Formula, System, Theory, Remark, Saddle-point energy (isolated molecule + pristine glass taken as zero) [eV], Energy barrier relative to the most stable pre-reaction complex at the bond [eV]
MgSiO3 with an amorphous structure, "reaction Si-O + H2 → Si-H + H-O of one molecule with one Si-O bond, one typical bond, r(Si–O) = 1.68 Å, CN(attacked Si) = 4 O, CN(leaving O) = 2 Si + 1 Mg, θ at O = 90°, 154° relative to the bond", r2SCAN on r2SCAN+rVV10 geometries, "barely checked against measurements; a learned potential made the glass; probably about 0.2 eV too low, to judge by coupled cluster on molecules; the search is unsure in glasses with a metal", 2.56, 2.54